Simulation summary

We ran PBEsol on magnesium at the iron position in iron orthoniobate [F222] (1 out of 6) and found that its cell parameter a is 5.414 Å, its lattice constant b is 5.414 Å, its length of lattice vector c is 9.931 Å, its mean dopant-site bond length (CN = 6) is 2.077 Å and its atomic volume change ΔΩ/Ω_0 is 0.092 %.

When LiScBi2O7 [C2] is calculated with PBE, the cell parameter a is 7.298 Å, the lattice constant b is 7.895 Å, the length of lattice vector c is 5.436 Å and the β (conventional cell) is 101.3 °.

When rock-salt KCl [Fm-3m] is calculated with PBEsol, the cell parameter a is 6.247 Å, the crystal density is 2.031 g cm⁻³, the average nearest-neighbour interatomic distance is 3.124 Å and the mean nearest-neighbour (NN) distance of chlorine for a coordination number of 6 is 3.124 Å. In experiments on KCl (Fm-3m), a = 6.29 Å (300 K) and the density is 1.99 g/cm³ (300 K).

We ran PBE on Cd2HgS2Se [P3m1] and found that its cell parameter a is 4.268 Å, its length of lattice vector c is 10.45 Å, its crystal density is 5.727 g cm⁻³, its average nearest-neighbour interatomic distance is 2.590 Å and its minimum distance between any two atoms is 2.559 Å.